Computed values

According to r2SCAN, scheelite-type PbWO₄ (I4₁/a, tetragonal) (-0.5% uniaxial strain along [001]) has a directionally averaged hole effective mass (harmonic mean) of 1.410 m0, a strain energy per atom of 0.121 meV per atom and a uniaxial stress (+ tensile, − compressive) of -0.344 GPa.

At the r2SCAN level, In6AlAs6P (R3m) shows a directionally averaged hole effective mass (harmonic mean) of 0.085 m0.